Computed values

| compound | space group | system | theory | remark | mean electron mass [electron masses] |
|---|---|---|---|---|---|
| In2Al3B3N8 | Pm | - | LAK | - | 0.35 |
| Hf2TiO6 | Immm | - | r2SCAN | doubtful | 2.75 |
| Cs5RbBr6 | P2/m | under uniaxial strain of -1.6% in the [100] direction | PW91 | - | 0.33 |
| cubic perovskite calcium hafnate | Pm-3m | - | r2SCAN | - | 0.52 |
| Cd6Se5Te | Cm | - | PBEsol | - | 0.07 |
| NaLiAs2Se4 | Cm | under uniaxial strain of +1% in the [010] direction | mBJ | - | 0.14 |
| Mg2PBr | R3m | (11-20) in-plane biaxial strain of -3% | GLLB-SC | - | 0.28 |
| CdZn3O4 | Cm | - | PBEsol | doubtful: the gap is so narrow that the bands may be inverted | 0.07 |